Formula, Symmetry, System, Functional, Remark, γ_surf [J/m2]
Zr2Ni2Ge3, "Cmcm, orthorhombic", "(110) face, t_film = 7.6 Å", PBEsol, -, 1.98
TaRb2F2Br4, "C2/m, monoclinic", "(110) face, t_film = 17.8 Å", r²SCAN+D3(BJ)-ATM, doubtful: it includes the strain energy of another functional's geometry, 0.13
pyrite-type ruthenium diselenide, -, "(001) face, t_film = 9.0 Å", AM05, doubtful: it includes the strain energy of another functional's geometry, 1.13
Ga5N2P2As, "Imm2, orthorhombic", "(100) face, t_film = 3.6 Å", PBEsol, -, 0.65
211 MAX phase AlHf2C, -, "(10-10) face, t_film = 11.2 Å", PET-MAD-S 1.6 (machine-learned potential), -, 2.68
AlIrTcTa, "F-43m, cubic", "(110) face, t_film = 10.9 Å", PET-OMat-S (machine-learned potential), -, 2.56
magnesium pyrovanadate (Mg2V2O7), "C2/m, monoclinic", "(110) face, t_film = 10.1 Å", PBEsol, -, 0.62
AgSr2O2Br, "R-3m, rhombohedral", "(11-20) face, t_film = 4.0 Å", WC, -, 0.65
La3RuTe, C2/m, "(010) surface, 8.6 Å film", r²SCAN, -, 0.76
SnPbSSe, "Cm, monoclinic", "(010) face, t_film = 12.6 Å", vdW-DF2, doubtful: it includes the strain energy of another functional's geometry, 0.30
Sn4RhLa2, "Amm2, orthorhombic", "(110) face, t_film = 4.8 Å", BEEF-vdW, doubtful: it includes the strain energy of another functional's geometry, 0.83
Al2CuCoRu2, "P4/mmm, tetragonal", "(110) face, t_film = 4.1 Å", r²SCAN, doubtful: it includes the strain energy of another functional's geometry, 2.12
AlMo4Nb5, "P4/mmm, tetragonal", "(110) face, t_film = 6.9 Å", PBEsol, -, 2.70
Al2Ag5, "I4/mmm, tetragonal", "(110) face, t_film = 8.7 Å", r²SCAN, -, 1.00
Bi2Se3, R-3c, "(0001) surface, 6.5 Å film", HSEsol, doubtful: it includes the strain energy of another functional's geometry, 0.34
Au2MnMg, "P4/mmm, tetragonal", "(110) face, t_film = 6.8 Å", MACE-MPA-0 (machine-learned potential), -, 0.79
AuLaAs, "P3m1, trigonal", "(11-20) face, t_film = 11.0 Å", HISS, doubtful: it includes the strain energy of another functional's geometry, 0.85
Ba4SrAu5, P4/mmm, "(110) surface, 11.0 Å film", PBEsol, -, 0.52
BiIn2Au2, "Cmc21, orthorhombic", "(100) face, t_film = 8.6 Å", PBEsol+D3(BJ), doubtful: it includes the strain energy of another functional's geometry, 1.23
Cu2Ni2Ru, "R-3m, rhombohedral", "(10-11) face, t_film = 8.8 Å", TM, doubtful: it includes the strain energy of another functional's geometry, 2.76
ordered Hf0.5Zr0.5Zn2, "Immm, orthorhombic", "(100) face, t_film = 4.3 Å", HSE06, doubtful: it includes the strain energy of another functional's geometry, 1.53
barium zincate (BaZnO2), "Pnma, orthorhombic", "(100) face, t_film = 6.0 Å", HSE06, -, 0.78
GaIn2Sb3, "C2/m, monoclinic", "(110) face, t_film = 8.6 Å", PBEsol, -, 0.56
Au7Ag2, P-31m, "(10-10) surface, 8.6 Å film", EAM (force field), -, 1.07
scandium(III) sulfide (Sc2S3), "R-3c, rhombohedral", "(10-10) face, t_film = 7.4 Å", PBEsol, -, 0.55
Co2Fe2Ge, "R-3m, rhombohedral", "(0001) face, t_film = 12.4 Å", HSE06, doubtful: it includes the strain energy of another functional's geometry, 2.42
RhFeBaAs2, "I-4m2, tetragonal", "(100) face, t_film = 6.0 Å", SevenNet-0 (machine-learned potential), -, 0.86
Y3Ge2Si2, C2/m, "(001) surface, 13.4 Å film", HSEsol, doubtful: it includes the strain energy of another functional's geometry, 1.15
SrAgBi, R-3m, "(11-20) surface, 10.0 Å film", optPBE-vdW, doubtful: it includes the strain energy of another functional's geometry, 0.63
Al2Ag4Mg, "R-3m, rhombohedral", "(0001) face, t_film = 13.9 Å", r²SCAN+rVV10, doubtful: it includes the strain energy of another functional's geometry, 0.96
ZrZn2F8, "C2/m, monoclinic", "(100) face, t_film = 9.4 Å", vdW-DF3-opt2, doubtful: it includes the strain energy of another functional's geometry, 0.40
In4Cu2Sr3, "C2/m, monoclinic", "(110) face, t_film = 4.3 Å", PET-MAD-S 1.6 (machine-learned potential), -, 0.71